Computed values

| Crystal | Space group | Case | Method | Remark | Result |
|---|---|---|---|---|---|
| La2Ta2O5Se2 | I4/mmm, tetragonal | neutral native La interstitial (La_i), simulation box of 33 atoms | vdW-DF3-opt2 | doubtful: the average over energy may be far from the value at the Fermi level itself, and can even change the other way | D(E) averaged from about 0.4 eV below to about 0.4 eV above E_F 0.353 states/eV per atom |
| beta-Co2As2O7 | C2/m | (110) surface, 5.0 Å film | PET-OMat-S (machine-learned potential) | - | E_surf 0.5 J/m^2 |